gaseous RuCp(allyl)(CO)⁺, doublet, cation of: (allyl)(carbonyl)(cyclopentadienyl)ruthenium | ωB97X-D3(BJ) | Hirshfeld spin population on the allyl ligand: 0.09 | integrated spin density on the CO ligand (Hirshfeld partitioning): 0.08